Calculated properties

The Fᵢ× defect in infinite-layer CaCuO₂ (32-atom cell, μi = μi(pure element)) was studied in HSE06 (remark: doubtful: it includes the strain energy of another functional's geometry), where its defect formation energy equals -0.97 eV.